MgSeO4 (I-4) was studied in r²SCAN, where its min. optical phonon freq. at Γ (imag. as negative) equals 99.86 cm^-1.

Within GGA-PBEsol, hexagonal WNi2 (P6/mmm) is found to have a min. optical phonon freq. at Γ (imag. as negative) of 106.8 cm^-1.

rhombohedral Ba2PdAu6Si (R-3m) was studied in SevenNet-l3i5 (machine-learned potential), where its min. optical phonon freq. at Γ (imag. as negative) equals 19.91 cm^-1.

Within PET-OMat-S (machine-learned potential), tetragonal TaNi2Al3 (P4/mmm) is found to have a min. optical phonon freq. at Γ (imag. as negative) of 104.2 cm^-1.

Within GGA-PBEsol, SrRuRhSi2 (I-4m2) is found to have a min. optical phonon freq. at Γ (imag. as negative) of 138.2 cm^-1.

orthorhombic CaScHf2N4 (Imma) was studied in PET-MAD-S 1.6 (machine-learned potential), where its min. optical phonon freq. at Γ (imag. as negative) equals 118.3 cm^-1.

Within GGA-PBEsol, monoclinic Sc6CN2 (C2/m) is found to have a min. optical phonon freq. at Γ (imag. as negative) of 173.8 cm^-1.

Within GGA-PBEsol, tetragonal MgIr8 (I4/mmm) is found to have a min. optical phonon freq. at Γ (imag. as negative) of 106.7 cm^-1.

trigonal Rb2MgFeH6 (P-3m1) was studied in GGA-PBEsol, where its min. optical phonon freq. at Γ (imag. as negative) equals 60.11 cm^-1.

trigonal CsAgSnCl6 (P312) was studied in MACE-MPA-0 (machine-learned potential), where its min. optical phonon freq. at Γ (imag. as negative) equals 19.79 cm^-1.

Within PET-OMAD-S (machine-learned potential), hexagonal Y4InSnC2 (P-6m2) is found to have a min. optical phonon freq. at Γ (imag. as negative) of 43.05 cm^-1.

Within GGA-PBEsol, hexagonal HfTiN2 (P63/mmc) is found to have a min. optical phonon freq. at Γ (imag. as negative) of 75.49 cm^-1.

Within PET-OMAD-S (machine-learned potential), tetragonal Ta2W2VC5 (I4/mmm) is found to have a min. optical phonon freq. at Γ (imag. as negative) of -43.37 cm^-1.

Within rVV10, trigonal CdMn2Br6 (P-31m) is found to have a min. optical phonon freq. at Γ (imag. as negative) of 41.07 cm^-1.

Within PET-OMat-S (machine-learned potential), orthorhombic MnAl2Ge (Cmcm) is found to have a min. optical phonon freq. at Γ (imag. as negative) of 79.52 cm^-1.

MnPd3Al4 (P4/mmm) was studied in GGA-PBEsol, where its min. optical phonon freq. at Γ (imag. as negative) equals 81.57 cm^-1.